Within r2SCAN meta-GGA, 4H-SiC(000-1) contacted by LaOs2 is found to have an interface energy of 1.34 J/m².
crystalline IrTa on amorphous Al2O3 with 4.5 O/nm² between them was studied in r²SCAN with HSE06 band edges (remark: a learned potential made the glass; doubtful), where its ΦBp equals 3.586 eV.
Within r²SCAN+rVV10, hexagonal C(0001) on WN(0001) is found to have a work of separation (WoS) of 0.62 J/m², a shortest distance across the interface of 3.08 Å and a Φ(C) − Φ(WN) of -2.81 eV.
Ta2O5(110) on MgGeAs2(101) was studied in r²SCAN+rVV10, where its work of separation (WoS) equals 1.28 J/m², its shortest distance across the interface equals 1.97 Å and its interface dipole potential step ΔV equals -0.73 eV.
V2C on AlN(10-10) was studied in r²SCAN with HSE06 band edges (remark: this method failed its lab check), where its ΦBn equals 1.99 eV and its ΦBp equals 3.62 eV.
Within r²SCAN+rVV10, ZnAl2Se4(001) on Er2O2Se(01-11) is found to have a work of separation (WoS) of 0.85 J/m², a shortest distance across the interface of 1.74 Å and an interface dipole potential step ΔV of 0.97 eV.
Within r²SCAN+rVV10, triclinic HfZrO4(110) on Ti(10-10), which rearranged (remark: an idealized interface; this method failed its lab check) is found to have a static (relaxed-ion) inverse interfacial capacitance of -0.6 m²/F and a relaxed-ion EOT penalty of -0.2 Å.
Within r²SCAN+rVV10, ScNiSb(110) on hexagonal Si3N4(11-20) is found to have a work of separation (WoS) of 2.18 J/m², a shortest distance across the interface of 1.95 Å and an interface dipole potential step ΔV of -3.52 eV.
Within r²SCAN+rVV10, Cu2GeTe3(121) on tetragonal MoO2(101) is found to have a work of separation (WoS) of 1.04 J/m² and a shortest distance across the interface of 2.64 Å.
Within r²SCAN with HSE06 band edges, Si(100) contacted by Sc3Si5, with segregated Er (remark: this method failed its lab check; 4f levels left out) is found to have a ΦBn of 0.04 eV and a ΦBp of 1.08 eV.
YAg(110) on CoAl(110) was studied in r²SCAN+rVV10, where its work of separation (WoS) equals 3.00 J/m², its shortest distance across the interface equals 2.50 Å and its Φ(YAg) − Φ(CoAl) equals -1.54 eV.
the ZrMo2(110)/AlN(11-20) contact was studied in r²SCAN+rVV10 with HSE06 band edges (remark: this method failed a lab check: a barrier's change between two metals on one substrate), where its ΦBn equals 2.72 eV and its ΦBp equals 2.93 eV.